Computed values

GGA-PBEsol gives trigonal MnNiS2O8 (space group P-3m1) an elastic stiffness c44 of 27.00 GPa, a maximum site-projected spin moment of 4.461 Bohr magnetons, a VRH Poisson's ratio of 0.338, a longitudinal wave velocity of the polycrystalline aggregate of 6.422 km s⁻¹, a transverse sound velocity v_t of the polycrystalline aggregate of 3.181 km s⁻¹ and a θ_D from elastic constants of 472.4 K.

GGA-PBEsol predicts that trigonal Cs2RuF6 (space group P-3m1) has an elastic stiffness c44 of 8.39 GPa, a maximum site-projected spin moment of 1.258 Bohr magnetons, a VRH Poisson's ratio of 0.314, a longitudinal wave velocity of the polycrystalline aggregate of 2.670 km s⁻¹, a transverse sound velocity v_t of the polycrystalline aggregate of 1.391 km s⁻¹ and a θ_D from elastic constants of 175.4 K.

GGA-PBEsol predicts that tetragonal ordered PbS0.5Te0.5 (space group P4/mmm) has an elastic stiffness c44 of 15.43 GPa, a VRH Poisson's ratio of 0.258, a longitudinal wave velocity of the polycrystalline aggregate of 3.331 km s⁻¹, a transverse sound velocity v_t of the polycrystalline aggregate of 1.902 km s⁻¹ and a θ_D from elastic constants of 203.0 K.

PET-OMat-S (machine-learned potential) predicts that tetragonal VCo2PdN (space group P4/mmm) has an elastic stiffness c44 of 76.70 GPa, a VRH Poisson's ratio of 0.291, a longitudinal wave velocity of the polycrystalline aggregate of 6.015 km s⁻¹, a transverse sound velocity v_t of the polycrystalline aggregate of 3.265 km s⁻¹ and a θ_D from elastic constants of 483.9 K.

PET-OMat-S (machine-learned potential) gives trigonal Ga2Al4N5P (space group P3m1) an elastic stiffness c44 of 81.93 GPa, a VRH Poisson's ratio of 0.258, a Vickers hardness (empirical model) of 13.18 GPa, a longitudinal wave velocity of the polycrystalline aggregate of 8.249 km s⁻¹, a transverse sound velocity v_t of the polycrystalline aggregate of 4.714 km s⁻¹ and a θ_D from elastic constants of 676.0 K.

SevenNet-0 (machine-learned potential) gives rhombohedral Hf3CrN4 (space group R-3m) an elastic stiffness c44 of 87.86 GPa, a VRH Poisson's ratio of 0.352, a longitudinal wave velocity of the polycrystalline aggregate of 5.254 km s⁻¹, a transverse sound velocity v_t of the polycrystalline aggregate of 2.510 km s⁻¹ and a θ_D from elastic constants of 379.2 K.

MACE-MPA-0 (machine-learned potential) predicts that rhombohedral GaAl4PAs4 (space group R3m) has an elastic stiffness c44 of 32.10 GPa, a VRH Poisson's ratio of 0.307, a Vickers hardness (empirical model) of 5.533 GPa, a longitudinal wave velocity of the polycrystalline aggregate of 5.972 km s⁻¹, a transverse sound velocity v_t of the polycrystalline aggregate of 3.149 km s⁻¹ and a θ_D from elastic constants of 369.4 K.

PET-OMat-S (machine-learned potential) gives tetragonal Sc2CrCu9 (space group P4/mmm) an elastic stiffness c44 of 40.24 GPa, a VRH Poisson's ratio of 0.380, a longitudinal wave velocity of the polycrystalline aggregate of 4.369 km s⁻¹, a transverse sound velocity v_t of the polycrystalline aggregate of 1.922 km s⁻¹ and a θ_D from elastic constants of 268.5 K.

PET-OMAD-S (machine-learned potential) gives hexagonal Ti4CdSiC2 (space group P-6m2) an elastic stiffness c44 of 64.68 GPa, a VRH Poisson's ratio of 0.253, a longitudinal wave velocity of the polycrystalline aggregate of 6.583 km s⁻¹, a transverse sound velocity v_t of the polycrystalline aggregate of 3.785 km s⁻¹ and a θ_D from elastic constants of 525.0 K.

SevenNet-0 (machine-learned potential) predicts that tetragonal NaBa2PtO6 (space group P4/mmm) has an elastic stiffness c44 of 24.62 GPa, a VRH Poisson's ratio of 0.349, a longitudinal wave velocity of the polycrystalline aggregate of 4.533 km s⁻¹, a transverse sound velocity v_t of the polycrystalline aggregate of 2.185 km s⁻¹ and a θ_D from elastic constants of 297.9 K.

PET-OMat-S (machine-learned potential) predicts that tetragonal PdAu6Sn (space group I4/mmm) (lattice parameters set to PdAu6Ga values) has an elastic stiffness c44 of 25.89 GPa, a VRH Poisson's ratio of 0.445, a longitudinal wave velocity of the polycrystalline aggregate of 3.317 km s⁻¹, a transverse sound velocity v_t of the polycrystalline aggregate of 1.046 km s⁻¹ and a θ_D from elastic constants of 136.9 K.

PET-OMat-S (machine-learned potential) gives tetragonal Pt3Ni5 (space group I-4m2) an elastic stiffness c44 of 106.2 GPa, a VRH Poisson's ratio of 0.326, a longitudinal wave velocity of the polycrystalline aggregate of 4.719 km s⁻¹, a transverse sound velocity v_t of the polycrystalline aggregate of 2.397 km s⁻¹ and a θ_D from elastic constants of 342.6 K.

r²SCAN gives cubic Be4FeSi (space group F-43m) an elastic stiffness c44 of 159.0 GPa, a VRH Poisson's ratio of 0.142, a longitudinal wave velocity of the polycrystalline aggregate of 10.15 km s⁻¹, a transverse sound velocity v_t of the polycrystalline aggregate of 6.553 km s⁻¹ and a θ_D from elastic constants of 1063 K.

PET-OMat-S (machine-learned potential) predicts that hexagonal Pd6HfGe4 (space group P-6m2) (lattice parameters set to Ni6HfGe4 values) has an elastic stiffness c44 of 110.7 GPa, a VRH Poisson's ratio of 0.407, a longitudinal wave velocity of the polycrystalline aggregate of 6.181 km s⁻¹, a transverse sound velocity v_t of the polycrystalline aggregate of 2.443 km s⁻¹ and a θ_D from elastic constants of 347.9 K.

SevenNet-l3i5 (machine-learned potential) gives Pd8Ag (space group I4/mmm) an elastic stiffness c44 of 71.42 GPa, a VRH Poisson's ratio of 0.365, a longitudinal wave velocity of the polycrystalline aggregate of 4.433 km s⁻¹, a transverse sound velocity v_t of the polycrystalline aggregate of 2.043 km s⁻¹ and a θ_D from elastic constants of 273.4 K.

MACE-MPA-0 (machine-learned potential) gives tetragonal Ti2Pt2InSb (space group I-42d) an elastic stiffness c44 of 53.90 GPa, a VRH Poisson's ratio of 0.331, a longitudinal wave velocity of the polycrystalline aggregate of 4.359 km s⁻¹, a transverse sound velocity v_t of the polycrystalline aggregate of 2.190 km s⁻¹ and a θ_D from elastic constants of 268.8 K.

MACE-MPA-0 (machine-learned potential) gives rhombohedral CsRb3Gd4S8 (space group R-3m) an elastic stiffness c44 of 21.25 GPa, a VRH Poisson's ratio of 0.243, a longitudinal wave velocity of the polycrystalline aggregate of 3.916 km s⁻¹, a transverse sound velocity v_t of the polycrystalline aggregate of 2.282 km s⁻¹ and a θ_D from elastic constants of 245.2 K.

PET-MAD-S 1.6 (machine-learned potential) gives hexagonal ordered Mg0.5Cd0.5Se (space group P-6m2) an elastic stiffness c44 of 23.66 GPa, a VRH Poisson's ratio of 0.370, a longitudinal wave velocity of the polycrystalline aggregate of 3.934 km s⁻¹, a transverse sound velocity v_t of the polycrystalline aggregate of 1.789 km s⁻¹ and a θ_D from elastic constants of 202.3 K.

MACE-MPA-0 (machine-learned potential) gives trigonal RbFeGaF6 (space group P312) an elastic stiffness c44 of 11.37 GPa, a VRH Poisson's ratio of 0.326, a longitudinal wave velocity of the polycrystalline aggregate of 3.720 km s⁻¹, a transverse sound velocity v_t of the polycrystalline aggregate of 1.891 km s⁻¹ and a θ_D from elastic constants of 242.8 K.

MACE-MPA-0 (machine-learned potential) gives trigonal Sr2In6Si (space group P-3m1) an elastic stiffness c44 of 11.82 GPa, a VRH Poisson's ratio of 0.371, a longitudinal wave velocity of the polycrystalline aggregate of 2.854 km s⁻¹, a transverse sound velocity v_t of the polycrystalline aggregate of 1.292 km s⁻¹ and a θ_D from elastic constants of 143.4 K.

SevenNet-l3i5 (machine-learned potential) predicts that rhombohedral Co3PtCu3 (space group R3m) has an elastic stiffness c44 of 51.43 GPa, a VRH Poisson's ratio of 0.352, a longitudinal wave velocity of the polycrystalline aggregate of 5.264 km s⁻¹, a transverse sound velocity v_t of the polycrystalline aggregate of 2.514 km s⁻¹ and a θ_D from elastic constants of 365.0 K.

SevenNet-l3i5 (machine-learned potential) gives hexagonal Hf3Zr3FeBi2 (space group P-62m) an elastic stiffness c44 of 41.76 GPa, a VRH Poisson's ratio of 0.388, a longitudinal wave velocity of the polycrystalline aggregate of 3.705 km s⁻¹, a transverse sound velocity v_t of the polycrystalline aggregate of 1.584 km s⁻¹ and a θ_D from elastic constants of 190.4 K.

PET-OMAD-S+D3(BJ) (machine-learned potential) predicts that chalcopyrite LiInTe2 (space group I-42d) has an elastic stiffness c44 of 13.81 GPa, a VRH Poisson's ratio of 0.345, a longitudinal wave velocity of the polycrystalline aggregate of 2.878 km s⁻¹, a transverse sound velocity v_t of the polycrystalline aggregate of 1.398 km s⁻¹ and a θ_D from elastic constants of 149.3 K.

MACE-MPA-0 (machine-learned potential) predicts that Rh3Ni (space group R-3m) has an elastic stiffness c44 of 113.5 GPa, a VRH Poisson's ratio of 0.288, a longitudinal wave velocity of the polycrystalline aggregate of 6.155 km s⁻¹, a transverse sound velocity v_t of the polycrystalline aggregate of 3.359 km s⁻¹ and a θ_D from elastic constants of 468.1 K.

rigid-ion Morse (force field) gives CaZn7O8 (space group P3m1) an elastic stiffness c44 of 36.81 GPa, a VRH Poisson's ratio of 0.397, a longitudinal wave velocity of the polycrystalline aggregate of 5.717 km s⁻¹, a transverse sound velocity v_t of the polycrystalline aggregate of 2.361 km s⁻¹ and a θ_D from elastic constants of 344.3 K.

PET-OMat-S (machine-learned potential) gives trigonal Nb3Mn5Co3Al (space group P3m1) an elastic stiffness c44 of 68.29 GPa, a VRH Poisson's ratio of 0.319, a longitudinal wave velocity of the polycrystalline aggregate of 6.043 km s⁻¹, a transverse sound velocity v_t of the polycrystalline aggregate of 3.119 km s⁻¹ and a θ_D from elastic constants of 444.6 K.

r²SCAN predicts that rhombohedral Sc8Sn4TeSe3 (space group R-3m) has an elastic stiffness c44 of 55.68 GPa, a VRH Poisson's ratio of 0.285, a longitudinal wave velocity of the polycrystalline aggregate of 4.631 km s⁻¹, a transverse sound velocity v_t of the polycrystalline aggregate of 2.541 km s⁻¹ and a θ_D from elastic constants of 293.4 K.

PET-OMat-S (machine-learned potential) predicts that tetragonal Cr8Os (space group I4/mmm) has an elastic stiffness c44 of 105.0 GPa, a VRH Poisson's ratio of 0.272, a longitudinal wave velocity of the polycrystalline aggregate of 6.324 km s⁻¹, a transverse sound velocity v_t of the polycrystalline aggregate of 3.539 km s⁻¹ and a θ_D from elastic constants of 512.7 K.

PET-OMat-S (machine-learned potential) predicts that tetragonal Mg4Bi2N (space group I4/mmm) has an elastic stiffness c44 of 20.45 GPa, a VRH Poisson's ratio of 0.317, a longitudinal wave velocity of the polycrystalline aggregate of 3.884 km s⁻¹, a transverse sound velocity v_t of the polycrystalline aggregate of 2.011 km s⁻¹ and a θ_D from elastic constants of 243.0 K.

PET-OMat-S (machine-learned potential) gives V2MnPd9 (space group P4/mmm) (on the lattice of Nb2MnPd9) an elastic stiffness c44 of 79.62 GPa, a VRH Poisson's ratio of 0.291, a longitudinal wave velocity of the polycrystalline aggregate of 4.607 km s⁻¹, a transverse sound velocity v_t of the polycrystalline aggregate of 2.502 km s⁻¹ and a θ_D from elastic constants of 333.0 K.

MACE-MPA-0 (machine-learned potential) predicts that tetragonal SrPtMnGe2 (space group I-4m2) has an elastic stiffness c44 of 46.04 GPa, a VRH Poisson's ratio of 0.286, a longitudinal wave velocity of the polycrystalline aggregate of 4.012 km s⁻¹, a transverse sound velocity v_t of the polycrystalline aggregate of 2.195 km s⁻¹ and a θ_D from elastic constants of 269.1 K.

MACE-MPA-0 (machine-learned potential) predicts that tetragonal In4AlP3Sb2 (space group I-4m2) has an elastic stiffness c44 of 33.45 GPa, a VRH Poisson's ratio of 0.313, a Vickers hardness (empirical model) of 3.766 GPa, a longitudinal wave velocity of the polycrystalline aggregate of 4.406 km s⁻¹, a transverse sound velocity v_t of the polycrystalline aggregate of 2.299 km s⁻¹ and a θ_D from elastic constants of 249.4 K.